## Si4AsN3O2 (P1), P1 ordered phase, 46% dissimilar pairs
RPA@r²SCAN results
energy relative to the P1 order with 54% unlike pairs: 0.002 meV/atom